Simulation summary

a collision-limit estimate on ωB97M(2)//PBE0-D3(BJ) with Lindemann falloff gives the gas-phase reaction WOF2 → WF2 + O (remark: not checked against measurements; spin-orbit coupling is treated only roughly; a ground state's spin is unsure) a log10 of an upper bound on the rate constant in s⁻¹ (300 °C, in 100 Pa of N2) of -53.0.
a collision-limit estimate on ωB97M-V//PBE0-D3(BJ) with Lindemann falloff gives the gas-phase reaction AlH(CH3)I → Al(CH3)I + H (remark: not checked against measurements) a log10 of an upper bound on the rate constant in s⁻¹ (300 °C, in 100 Pa of N2) of -15.9.
a collision-limit estimate on r²SCAN-D4//PBE0-D3(BJ) with Lindemann falloff gives the gas-phase reaction Al(CH3O)(CH3)2 → Al(CH3O)(CH3) + CH3 (remark: not checked against measurements) a log10 of an upper bound on the rate constant in s⁻¹ (300 °C, in 100 Pa of N2) of -11.2.
a collision-limit estimate on r²SCAN-D4//PBE0-D3(BJ) with Lindemann falloff predicts that the gas-phase reaction SiCl2F2 → SiClF2 + Cl (remark: not checked against measurements) has a log10 of an upper bound on the rate constant in s⁻¹ (300 °C, in 100 Pa of N2) of -26.1.
a collision-limit estimate on ωB97M(2)//PBE0-D3(BJ) with Lindemann falloff predicts that the gas-phase reaction AlBr2I → AlBrI + Br (remark: not checked against measurements) has a log10 of an upper bound on the rate constant in s⁻¹ (300 °C, in 100 Pa of N2) of -23.0.
a collision-limit estimate on r²SCAN-D4//PBE0-D3(BJ) with Lindemann falloff predicts that the gas-phase reaction MoOCl → MoCl + O (remark: not checked against measurements) has a log10 of an upper bound on the rate constant in s⁻¹ (300 °C, in 100 Pa of N2) of -45.3.
a collision-limit estimate on ωB97M-V//PBE0-D3(BJ) with Lindemann falloff gives the gas-phase reaction BCl3 → BCl2 + Cl (remark: not checked against measurements) a log10 of an upper bound on the rate constant in s⁻¹ (300 °C, in 100 Pa of N2) of -32.2.
a collision-limit estimate on r²SCAN-D4//PBE0-D3(BJ) with Lindemann falloff predicts that the gas-phase reaction Zn(C2H5)F → ZnF + C2H5 (remark: not checked against measurements) has a log10 of an upper bound on the rate constant in s⁻¹ (300 °C, in 100 Pa of N2) of -7.2.